Computed values

Ti4CN3 (space group Pm-3m), +0.5% strain applied along the [110] axis by PET-OMat-S (machine-learned potential) => strain energy 0.309 meV/atom, stress along the uniaxial loading direction (positive for tension) 2.038 GPa
tantalum vanadium oxide (TaVO4) (space group Cmmm) by DFT (r2SCAN) => V/N 11.1 A^3/atom